F8Sn2Zr (C2/m), point defect Bi(Sn), substitution level 1/6; PBEsol; computed widest gap in the density of states around EF 2.221 eV; computed E_LUMO − E_HOMO 1.082 eV